Calculated properties

Formula; Space group; Theory; Remark; Result
Sr3Rh2P; R-3c; r2SCAN; -; "mean Sr Bader volume 21.4 Å³; mean Rh Bader volume 33.5 Å³; mean P Bader volume 29.2 Å³"
2H-NbS2; P63/mmc; r²SCAN+rVV10; -; "average Bader charge of Nb 1.83 e; average Bader charge of S -0.91 e"
CrSc3K3Te8; R-3m; r²SCAN+rVV10; -; "potassium 3p occupation number per atom 6.0; occupied K 3p band center relative to the Fermi level -14.10 eV; scandium 3d occupation number per atom 1.7; chromium 3d occupation number per atom 4.8; occupied Cr 3d band center relative to the Fermi level -1.71 eV; tellurium 5s occupation number per atom 1.8"
IrNi5Fe2; Pbam; r2SCAN; -; "N(EF) with SOC 0.46 per eV per atom; SOC-corrected cohesive energy 4.93 eV/atom"
Rb; I4/mmm; r2SCAN; -; "interband contribution to ε2 at 0.5 eV 0.00; interband contribution to ε2 at 0.75 eV 0.02; interband contribution to ε2 at 1 eV 0.12; interband contribution to ε2 at 1.25 eV 0.26; interband contribution to ε2 at 1.5 eV 0.31; interband contribution to ε2 at 2 eV 0.25"
FeBi2F8; C2/m; r²SCAN+U+rVV10; -; "electron effective mass along a direction 10° from [001] 0.61 m0; electron mass parallel to the b-axis 0.70 m0; me* at 10° from the (100) plane normal 1.4 m0"
CePu2O4; Fd-3m; r²SCAN+U; -; theoretical E_gap with SO coupling 0.00 eV
Ca3Se2O6Cl2; C2; r²SCAN + spin-orbit coupling; -; band gap Eg including spin-orbit coupling (r2SCAN) 4.50 eV
Ga3IrRhNiTi3; P-6; r2SCAN; -; "elastic tensor component C11 312 GPa; elastic tensor component C12 139 GPa; elastic tensor component C13 118 GPa; elastic tensor component C33 264 GPa; elastic tensor component C44 97.1 GPa"
Zr9YO20; P1; r2SCAN; -; "effective hole mass along a direction 40° from the a axis 1.8 m0; hole effective mass at 8° from the c axis 10 m0; hole effective mass at 37° from the normal to the ac plane 15 m0"
CsCaMnCl5; C2/c; r²SCAN+U+rVV10; -; "density of states effective mass for electrons 0.54 m0; Nc at room temperature 9.9e+18 cm⁻³; E(next same-spin CB) − E(lowest CB) 0.05 eV; absolute energy difference between the majority- and minority-spin conduction band edges 0.10 eV; hole eff. mass 2.5 m0; mh* (DOS) 1.5 m0"
GaPt2YGe; P4/nmm; r2SCAN; -; "interband contribution to ε2 at 3 eV 8.8; interband contribution to ε2 at 5 eV 7.8"
Ta3Nb2Mo; P21/m; r2SCAN; -; "reflectivity (450 nm) 52 %; reflectivity (550 nm) 51 %; reflectivity (633 nm) 55 %; reflectivity (650 nm) 56 %"
SrRh2Ga2; P4/nmm; r2SCAN; -; "L* (CIELAB colour) 81; CIE 1976 a* coordinate 1; color parameter b* 3; chroma C* 3"
α-IrV; -; r2SCAN; With all its spins parallel, the crystal lies 0.47 meV per spin above this order in r2SCAN, which is far less than in the model. So its spins don't follow the model, and none of these values can be relied on; average spin moment per V atom including induced moments 0.21 μ_B
Zn2RhLa; Cmcm; r2SCAN; -; "reflectivity (450 nm) 51 %; reflectivity (550 nm) 53 %; reflectivity (633 nm) 53 %; reflectivity (650 nm) 54 %"
CsFePO4·6H2O; Imm2; r²SCAN+U shifted to the HSE06 gap; -; "direct optical absorption onset E_onset at 1 μm⁻¹ 6.13 eV; theoretical absorption threshold measured from the band-gap energy 2.42 eV; direct optical absorption onset E_onset at 10 μm⁻¹ 7.38 eV; coefficient of direct absorption for 589 nm light 0.00 per μm; ideal solar cell efficiency for a 0.5 μm thick absorber with direct absorption only 0.0 %"
PdF4; P212121; r²SCAN shifted to the HSE06 gap; -; "direct optical absorption onset E_onset at 1 μm⁻¹ 2.79 eV; theoretical absorption threshold measured from the band-gap energy 0.02 eV; direct optical absorption onset E_onset at 10 μm⁻¹ 3.37 eV; coefficient of direct absorption for 589 nm light 0.00 per μm; ideal solar cell efficiency for a 0.5 μm thick absorber with direct absorption only 7.1 %"
Y3Cu2Si4; C2/m; r2SCAN; -; ΔHf -0.79 eV/atom
TiNiRuIr; Pmmm; r2SCAN; -; "reflectivity (450 nm) 67 %; reflectivity (550 nm) 67 %; reflectivity (633 nm) 62 %; reflectivity (650 nm) 62 %"
Y8Ge5Te; I-4; r2SCAN; -; cell volume per atom 25.2 A^3/atom
Ti5MgN6; C2/m; r2SCAN; -; "interband contribution to ε2 at 3 eV 2.9; interband contribution to ε2 at 5 eV 8.6"
La4S2Br3; P-3m1; r²SCAN+rVV10; -; "interband contribution to ε2 at 0.5 eV 32; interband contribution to ε2 at 0.75 eV 18; interband contribution to ε2 at 1 eV 12; interband contribution to ε2 at 1.25 eV 9.0; interband contribution to ε2 at 1.5 eV 17; interband contribution to ε2 at 2 eV 2.7"
MnZn3S4; Pmn21; r2SCAN; -; net spin moment 0.00 μ_B/atom
As2O3; P21; r²SCAN+rVV10; -; first-neighbor distance r(As–O) 1.78 Å
PuZnTlS3; Cmcm; r²SCAN+rVV10 shifted to the HSE06 gap; -; "theoretical absorption threshold measured from the band-gap energy 0.67 eV; direct optical absorption onset E_onset at 10 μm⁻¹ 3.07 eV; coefficient of direct absorption for 589 nm light 0.00 per μm; ideal solar cell efficiency for a 0.5 μm thick absorber with direct absorption only 6.8 %"
Sn4Au6CaSr3; R-3m; r2SCAN; -; "gold 5d occupation number per atom 9.8; occupied Au 5d band center relative to the Fermi level -4.52 eV; tin 5s occupation number per atom 1.7; occupied Sn 5s band center relative to the Fermi level -7.25 eV; tin 5p occupation number per atom 3.4; occupied Sn 5p band center relative to the Fermi level -2.49 eV"
Ag2Mg3Y2; C2/m; r2SCAN; -; "absorption cross section per unit volume of a small sphere in water from 400 to 700 nm 28 μm²/μm³; absorption cross section per unit volume of a small sphere in water from 700 to 1350 nm 5.0 μm²/μm³"
Hf3Cu2Ga4; Cm; r2SCAN; -; "ħω_p 3.12 eV; vF,rms 3.78 ×10⁵ m/s; λ × ρ0 20.0 ×10⁻¹⁶ Ω m²; lowest Drude plasma frequency 2.84 eV; ωp,max 3.60 eV; product of bulk resistivity and mean free path (ρ0λ) along the optimal axis 15.3 ×10⁻¹⁶ Ω m²"
CdKBO3; P63/mmc; r2SCAN; -; ΔHf -2.02 eV/atom
Zn2PbK2S4; C2/m; r²SCAN+rVV10; -; "EFG Vzz (K) -0.34 ×10²¹ V/m²; (Vxx − Vyy)/Vzz at the K site 0.22; size of the K NMR quadrupolar coupling CQ 0.490 MHz; frequency of the uppermost K NQR line 0.247 MHz; EFG Vzz (Pb) 30.6 ×10²¹ V/m²; (Vxx − Vyy)/Vzz at the Pb site 0.05"
Ta2FePd9; P4/mmm; r2SCAN; -; "EFG Vzz (Ta) 0.95 ×10²¹ V/m²; (Vxx − Vyy)/Vzz at the Ta site 0.28; size of the Ta NMR quadrupolar coupling CQ 72.6 MHz; frequency of the uppermost Ta NQR line 15.4 MHz; EFG Vzz (Fe) 13.4 ×10²¹ V/m²; (Vxx − Vyy)/Vzz at the Fe site 0.11"